Calculated properties

At the r2SCAN with HSE06 band edges level, an O antisite on the N site in N2O3Ti3 [#8] (position 2a, x/a = 0.82, y/b = 0, z/c = 0.06) (remark: further charges may be stable) shows a unpaired electrons (charge +1) of 0.00 and a unpaired electrons (charge 0) of 1.
At the r2SCAN with HSE06 band edges level, Fe on Mg's site in Mg2CdO3 [P-3m1] shows a unpaired electrons (charge +3) of 3, a unpaired electrons (charge +1) of 5 and a unpaired electrons (charge 0) of 4.
According to r2SCAN+rVV10 with HSE06 band edges, P on Cr's site in CrO3 [Ama2] has a unpaired electrons (charge +3) of 0.00, a unpaired electrons (charge +2) of 1, a unpaired electrons (charge +1) of 0.00, a unpaired electrons (charge 0) of 1 and a unpaired electrons (charge -1) of 0.00.
According to r2SCAN with HSE06 band edges, Mg on Al's site in GaAlO3 [Pna21] (site 4a at 0.19 0.16 0.41) (remark: further charges may be stable) has a unpaired electrons (charge 0) of 1 and a unpaired electrons (charge -1) of 0.00.